First-principles data

At the r2SCAN+rVV10 level, an m-HfO<sub>2</sub> (001) slab in vacuum (P21/c, 7 cation layers) (uncovered surfaces) (remark: not checked against measurements) shows a mean cation–O bond length for 2-coordinate O at the surface of 2.03 Å, a mean Bader charge q<sub>B</sub> of μ_2-O at the surface of -1.28 e, a mean cation–O bond length for 3-coordinate O at the surface of 2.04 Å, a mean Bader charge q<sub>B</sub> of μ_3-O at the surface of -1.27 e, a mean cation–O bond length for 4-coordinate O at the surface of 2.23 Å and a mean Bader charge q<sub>B</sub> of μ_4-O at the surface of -1.36 e.
At the r2SCAN+rVV10 level, a slab model of the orthorhombic Pca21 Hf<sub>0.5</sub>Zr<sub>0.5</sub>O<sub>2</sub> (101) surface (free-standing, 8 cation layers) (polar c axis, alternating Hf/Zr planes, 1 × (O → NH) per 37 Å² surface cell on each side) (remark: not checked against measurements) shows a mean d(M–O_2c) at the P⁻ surface of 1.97 Å, an average Bader charge of O bonded to 2 cations at the negative polar face of -1.25 e, a mean d(M–O_3c) at the P⁻ surface of 2.14 Å, an average Bader charge of O bonded to 3 cations at the negative polar face of -1.32 e, an average bond length of OH coordinated to 2 cations on the negatively polarized surface of 2.23 Å and an average Bader charge of OH coordinated to 2 cations on the negatively polarized surface of -0.71 e.
According to r2SCAN+rVV10, a slab model of the orthorhombic Pca21 ZrO<sub>2</sub> (011) surface (free-standing, 8 cation layers) (polar along c, added OH⁻/H⁺ ion pairs at 1 per 38 Å² cell, anion on the positive face and cation on the negative) (remark: not checked against measurements) has a ⟨d<sub>M</sub>–O⟩ for μ_2-O at the positive polar surface of 1.99 Å, an average Bader charge on O atoms bonded to 2 cations at the positively polarized surface of -1.26 e, a ⟨d<sub>M</sub>–O⟩ for μ_3-O at the positive polar surface of 2.11 Å, an average Bader charge on O atoms bonded to 3 cations at the positively polarized surface of -1.30 e, an avg. OH–cation bond length (OH bound to 1 cation, positive polar face) of 1.94 Å and an average QTAIM charge of OH with 1 cation neighbor at the surface with positive polarization charge of -0.64 e.